* scandium aluminum chromium oxide ScAlCr₂O₆ (R3): r2SCAN+U total magnetic moment per atom 0.6 μB/atom
* cesium plutonium iodide Cs₂PuI₆ (Fm3̄m): r2SCAN+rVV10 total magnetic moment per atom 0.0 μB/atom
* C28H24CoN6O8 (P-1): r2SCAN+rVV10 total magnetic moment per atom 0.0 μB/atom
* potassium cerium copper chloride KCeCu₂Cl₈ (P1̄): r2SCAN+U total magnetic moment per atom 0.0 μB/atom
* scandium telluride Sc₈Te (P6̄2m): r²SCAN total magnetic moment per atom 0.0 μB/atom
* vanadium rhodium germanide VRhGe (P4/nmm): r²SCAN total magnetic moment per atom 0.0 μB/atom
* Th6Mn23-type Lu₆Fe₂₃ (Fm3̄m): r²SCAN total magnetic moment per atom 1.9 μB/atom
* sodium manganese rhodium oxide Na₃MnRh₃O₈ (R3̄m): r2SCAN+U total magnetic moment per atom 0.0 μB/atom
* manganese iron telluride MnFe₃Te₄ (Cm): r²SCAN total magnetic moment per atom 0.0 μB/atom
* calcium cobalt germanide CaCo₆Ge₆ (Immm): r²SCAN total magnetic moment per atom 0.0 μB/atom
* Hf-Fe-Pd-Al compound HfFePdAl (F4̄3m): r²SCAN total magnetic moment per atom 0.0 μB/atom
* KEuFe4P4 (P4/mmm): r²SCAN total magnetic moment per atom 0.0 μB/atom